{"compound": "dissociation of adsorbed SiCl3I into adsorbed SiCl2I and an adsorbed Cl atom on Ni-terminated δ-Ni2Si(100) (axes b < a < c)", "method": "rev-vdW-DF2", "remark": "this method missed its lab check; the saddle is mainly another motion than the bond's breaking", "activation barrier from the adsorbed reactant [eV]": 0.32, "energy of the transition state relative to the gas-phase reactant [eV]": -1.00}
{"compound": "Al0.67Sc0.33N (wurtzite), Ca content 2.08% and Hf content 2.08% of cation sites", "system": "stress-free, one quasi-random Al30Sc16HfCaN48 cell", "method": "DFT-HSE06", "static permittivity perpendicular to c (at fixed strain)": 9.40, "static permittivity along c (at fixed strain)": 13.20}
{"compound": "gaseous Ti(NEtMe)2", "system": "name: bis(ethylmethylamido)titanium", "method": "ωB97M-V without VV10//ωB97X-D3(BJ)", "remark": "not checked against measurements", "mean static electronic polarizability [Å³]": 23.1}
{"compound": "clean Ru(0001)", "system": "reaction Cl* + SiMe3* → SiMe3Cl (ligand's removal by a reducing agent's fragment; following SiMe3Cl → SiMe3* + Cl*; the grafted Si is bonded to three Ru of the surface), 1.01 nm² cell", "method": "RPBE//r²SCAN+rVV10", "remark": "not checked against measurements", "reaction energy (to the separated products) [eV]": 0.15, "reaction energy (to the adsorbed products, before desorption) [eV]": 0.49, "desorption energy of the gaseous product [eV]": -0.34}
{"compound": "V_O with added Cl near the a-Al2O3/a-InGaZnO4 interface", "system": "2.4 Å into the amorphous InGaZnO4 from interface 1", "method": "DFT-HSE06", "remark": "one site in one model; shallow levels aren't counted", "stable charge across the gap of amorphous InGaZnO4 [e]": 1}
{"compound": "gas-phase reaction Si(CH3)3(N(CH3)2) + Si(CH3)(OSiH3)3 → Si(CH3)4 + Si(OSiH3)3(N(CH3)2)", "system": "second reactant: a molecular model of a methyl; surface modeled: a low-k organosilicate", "method": "ωB97M-V//ωB97X-D3(BJ)", "remark": "not checked against measurements", "activation enthalpy at 298 K (from separated reactants, singlet path) [kJ/mol]": 214.6}
{"compound": "bixbyite indium oxide", "system": "O vacancy, charge +2, no free-carrier scattering", "method": "HSE06 (partly with r²SCAN force constants) + T-matrix and Boltzmann transport", "remark": "the same calculation in r2SCAN missed its lab check on dopants that give free carriers; the defect's scattering is probably a little low; the change in the bonds probably reaches beyond the atoms calculated; a lower structure may have been missed; this charge state may not be the stable one", "lattice thermal conductivity at 300 K (1e17 defects/cm³) [W/(m K)]": 12.8, "lattice thermal conductivity at 300 K (1e18 defects/cm³) [W/(m K)]": 12.7, "lattice thermal conductivity at 300 K (1e19 defects/cm³) [W/(m K)]": 12.5, "lattice thermal conductivity at 300 K (1e20 defects/cm³) [W/(m K)]": 11.1, "lattice thermal conductivity at 300 K (1e21 defects/cm³) [W/(m K)]": 7.01}
{"compound": "ordered Sc0.125Al0.875N", "space_group": "Cm", "system": "Fe substituting for Al, an ordered alloy, on the 2a site with 4 N neighbours at a mean 1.91 Å", "method": "DFT-HSE06", "distance from the Fe atom to its nearest neighbour, N (charge -1) [Å]": 2.02, "displacement of the Fe atom from the lattice site (charge -1) [Å]": 0.04, "distance from the Fe atom to its nearest neighbour, N (charge -2) [Å]": 1.99, "displacement of the Fe atom from the lattice site (charge -2) [Å]": 0.31}
{"compound": "gaseous Hf(NEt2)3", "system": "name: tris(diethylamido)hafnium", "method": "binary-encounter-Bethe (BEB) theory on Hartree-Fock orbitals with an ωB97M-V threshold", "remark": "not checked against measurements; Hartree-Fock's electronic state may differ from DFT's", "peak total electron-impact ionization cross section [Å²]": 43.3, "electron energy at the peak of the ionization cross section [eV]": 74}
{"compound": "loss of Cl from the adsorbed amidinate complex Al(Me-amd)Cl to form Al(Me-amd)* + Cl* on IrAl(110) with a mixed Al–Ir top layer", "system": "Me-amd: N,N'-dimethylacetamidinate", "method": "rev-vdW-DF2", "remark": "this method missed its lab check", "activation barrier from the adsorbed reactant [eV]": 0.57}
{"compound": "gaseous TaCl2Br2⁻", "system": "triplet, anion of: dibromodichlorotantalum", "method": "ωB97X-D3(BJ)", "zero-point energy [eV]": 0.088, "lowest harmonic wavenumber [cm-1]": 27, "highest harmonic wavenumber [cm-1]": 343}
{"compound": "C15 HfNi2", "space_group": "Fd-3m", "system": "r2SCAN structure", "method": "r²SCAN + SOC + Boltzmann transport with a constant mean free path", "remark": "the same calculation in r2SCAN missed its lab check; the mean Hall coefficient's sign depends on the scattering that is assumed", "ordinary weak-field Hall coefficient at 295 K (negative if electron-like) [×10⁻¹⁰ m³/C]": 2.69}